electron-attachment-induced fragmentation of vapor-phase MoSCl$_4$ into MoCl$_4$⁻ and neutral S; B2GP-PLYP-D3(BJ)//ωB97X-D3(BJ) (remark: not checked against measurements); thermochemical threshold E$_{th}$(0 K): 0.73 eV
thermal ALD of IrAl on Al/Ir-terminated IrAl(110) from Ir(C2H4)2Cp, then AlI3, then H2, doses: 10 Pa for 2 s then 100 Pa for 10 s then 100 Pa for 10 s, with 5 s purges; a mean-field microkinetic model on rev-vdW-DF2 (worse than guessing on published processes) (remark: this model missed its lab check; the model has no sink for the precursor's carbon, so any that stays limits growth; no growth of IrAl, with solid C favoured; that may be false, as this functional puts deposition too far uphill; not yet steady); net growth per cycle of aluminum at a deposition temperature of 100 °C: 0.052 atoms/nm²; net growth per cycle of iridium at a deposition temperature of 100 °C: 0.052 atoms/nm²
the reaction RuH(PF3)2* → Ru(PF3)2* + H* on Ru(0001); harmonic transition-state theory on optB88-vdW//rev-vdW-DF2 (remark: the same calculation in rev-vdW-DF2 missed its lab check on barriers); log10 of the reverse rate coefficient in s⁻¹ per surface site at 300 °C, for unit coverages of the reacting species: 10.5
amorphous In-Ga-Zn oxide (In:Ga:Zn = 1:4:1), Ga atom (bonded to 4 O; 2.83 Å from the defect) at interstitial H (charge +1; as a hydroxyl; nearest metals Ga at 2.5 Å, Ga at 2.5 Å, Ga at 2.7 Å, Ga at 2.7 Å and Ga at 2.8 Å); LAK on r²SCAN geometries (remark: such values missed their lab check; a learned potential made the glass); ⁷¹Ga C_Q: 20.4 MHz